Within r2SCAN, La3Pt2Si (space group #63) is found to have a crystallographic density Dx of 8.94 g/cm³, a signed distance to the hull of all other phases (positive above) of 36 meV atom⁻¹, a cohesive energy Ec of 5.72 eV per atom and a DOS at EF of 0.63 per eV per atom. Within r2SCAN+rVV10, NaBe2F5 (space group #5) is found to have a crystallographic density Dx of 2.39 g/cm³, a signed distance to the hull of all other phases (positive above) of 44 meV atom⁻¹ and a cohesive energy Ec of 5.04 eV per atom. Within r2SCAN, chalcopyrite AgGaSe2 (space group #122) is found to have a crystallographic density Dx of 5.60 g/cm³, a signed distance to the hull of all other phases (positive above) of -39 meV atom⁻¹ and a cohesive energy Ec of 3.23 eV per atom. Experimentally, it has a density of 5.7 g/cm³ (chalcopyrite, 298 K) and a cohesive energy of 3.651 eV per atom (mass spectrometry). BaNb2O6 (space group #147) was studied in r2SCAN, where its crystallographic density Dx equals 4.94 g/cm³, its signed distance to the hull of all other phases (positive above) equals 11 meV atom⁻¹ and its cohesive energy Ec equals 6.66 eV per atom. In the lab, BaNb2O6 (phase not stated) shows a density of 5.44 g/cm³. Rh2CdTe (space group #225) was studied in r2SCAN, where its crystallographic density Dx equals 10.88 g/cm³, its signed distance to the hull of all other phases (positive above) equals 250 meV atom⁻¹, its cohesive energy Ec equals 3.59 eV per atom and its DOS at EF equals 0.93 per eV per atom. Within r2SCAN, Lu2AlSi2 (space group Immm) is found to have a crystallographic density Dx of 7.62 g/cm³, a signed distance to the hull of all other phases (positive above) of -17 meV atom⁻¹, a cohesive energy Ec of 5.05 eV per atom and a DOS at EF of 0.44 per eV per atom. rhombohedral double perovskite Sr2CrOsO6 was studied in r2SCAN, where its crystallographic density Dx equals 7.19 g/cm³, its signed distance to the hull of all other phases (positive above) equals -78 meV atom⁻¹ and its cohesive energy Ec equals 5.65 eV per atom. pyrite IrTe2 was studied in r2SCAN, where its crystallographic density Dx equals 10.81 g/cm³, its signed distance to the hull of all other phases (positive above) equals 98 meV atom⁻¹, its cohesive energy Ec equals 4.14 eV per atom and its DOS at EF equals 0.78 per eV per atom. In experiments on IrTe2 (P-3m1), the density is 10.3 g/cm³ (X-ray density). TlGe3TeI5 (space group #6) was studied in optB86b-vdW, where its crystallographic density Dx equals 5.50 g/cm³ and its signed distance to the hull of all other phases (positive above) equals 69 meV atom⁻¹. Within r2SCAN+rVV10, La2Cu2Br (space group #187) is found to have a crystallographic density Dx of 6.32 g/cm³, a signed distance to the hull of all other phases (positive above) of -20 meV atom⁻¹, a cohesive energy Ec of 4.41 eV per atom and a DOS at EF of 0.68 per eV per atom. Within r2SCAN, BaHg3 (space group #194) is found to have a crystallographic density Dx of 10.07 g/cm³, a signed distance to the hull of all other phases (positive above) of -2 meV atom⁻¹, a cohesive energy Ec of 1.35 eV per atom and a DOS at EF of 0.65 per eV per atom. Within r2SCAN, Ni3ZnGaSi (space group P-6m2) is found to have a crystallographic density Dx of 7.04 g/cm³, a signed distance to the hull of all other phases (positive above) of 98 meV atom⁻¹, a cohesive energy Ec of 4.16 eV per atom and a DOS at EF of 0.39 per eV per atom.